Computed values

PBEsol predicts that CrMo5W2N8 in P3m1 has a density of electronic states g(E) within roughly 0.4 eV on either side of the Fermi level of 0.463 states/eV per atom.

LDA predicts that Heusler Ni2LiGe has a density of electronic states g(E) within roughly 0.4 eV on either side of the Fermi level of 0.586 states/eV per atom.

HSE06 gives a Mg-for-In substitution (Mg(In)) in InNi2La in Pmma (site fraction 1/8) a density of electronic states g(E) within roughly 0.4 eV on either side of the Fermi level of 0.422 states/eV per atom.

r2SCAN predicts that V substituting for Mo (next to 2 N) in Ta3Mo3CN3 in P4mm (1 in 12) has a density of electronic states g(E) within roughly 0.4 eV on either side of the Fermi level of 0.415 states/eV per atom.

r2SCAN predicts that Al4Ni2RhIr in P4/mmm has a density of electronic states g(E) within roughly 0.4 eV on either side of the Fermi level of 0.388 states/eV per atom.

PBEsol predicts that Na substituting for Ca in Ca3InO in Pm-3m (8.33% Na) has a density of electronic states g(E) within roughly 0.4 eV on either side of the Fermi level of 0.510 states/eV per atom.

HSE06 predicts that the neutral Si vacancy (V(Si)) (next to 5 Si, 4 Ti and 1 W) in WTi3Si8 in C222 (24-atom supercell) has a density of electronic states g(E) within roughly 0.4 eV on either side of the Fermi level of 0.279 states/eV per atom.

r2SCAN gives a neutral Si self-interstitial (Si(i)) in ordered Sn0.25Si0.75 in P3m1 (48-atom supercell) a density of electronic states g(E) within roughly 0.4 eV on either side of the Fermi level of 0.097 states/eV per atom.

r2SCAN predicts that a Re-for-Ru substitution (Re(Ru)) in layered perovskite RuSr2O4 in I4/mmm (site fraction 1/5) (remark: doubtful: the cells may be in different spin or electronic states, so their differences needn't come from the stated change) has a density of electronic states g(E) within roughly 0.4 eV on either side of the Fermi level of 0.202 states/eV per atom and a total spin magnetic moment of the cell of 5 μ_B.

HSE06 gives Ga2CuBa8 in C2/m a density of electronic states g(E) within roughly 0.4 eV on either side of the Fermi level of 0.808 states/eV per atom.

WC predicts that RuCd6 in Fm-3m has a density of electronic states g(E) within roughly 0.4 eV on either side of the Fermi level of 0.430 states/eV per atom.

r2SCAN+SOC gives PdZrSi in P31m a density of electronic states g(E) within roughly 0.4 eV on either side of the Fermi level of 0.453 states/eV per atom.

optPBE-vdW gives a neutral Sc-on-Ru antisite in Sc2Ru3Co in R-3m (24-atom cell) a density of electronic states g(E) within roughly 0.4 eV on either side of the Fermi level of 1.018 states/eV per atom, a near-EF spin polarization of -12.58 %, a total spin magnetic moment of the cell of 2.118 μ_B and a largest on-site spin moment of 0.669 μ_B.

HSE06 gives a neutral N interstitial in Y8GaTe4S3 in R-3m (32-atom cell) a density of electronic states g(E) within roughly 0.4 eV on either side of the Fermi level of 0.308 states/eV per atom.

LDA predicts that a neutral H interstitial in TiSn2PtS8 in P2/m (24-atom cell) (remark: doubtful: it relaxed to a cell whose proportions differ from the given one's by over 8%) has a density of electronic states g(E) within roughly 0.4 eV on either side of the Fermi level of 0.181 states/eV per atom.

optPBE-vdW predicts that Pd2PtFe3 in Cmmm has a density of electronic states g(E) within roughly 0.4 eV on either side of the Fermi level of 0.779 states/eV per atom, a near-EF spin polarization of -46.72 % and a largest on-site spin moment of 2.864 μ_B.